Calculated properties

Crystal & Space group & Functional & Formation energy from the elements [eV per atom] \\
\hline
F$_{6}$HSnTl & P1, triclinic & r²SCAN & -2.31 \\